* Bi3InTe4 in Pm: r2SCAN+rVV10 computed energy gap 0.00 eV
* Ti5B6 in Cmmm: r2SCAN meta-GGA compression modulus 226 GPa
* La2IrCu3 in R-3m, (01-12) surface: r2SCAN meta-GGA workfunction 2.80 eV
* Pb4Zr3TiO12 in Pm: r2SCAN meta-GGA energy of the self-trapped electron level below the conduction band edge 1.43 eV, energy gain on self-trapping of an excess electron 0.62 eV, self-trapping energy EST of an electron polaron on a metal or metalloid atom 0.62 eV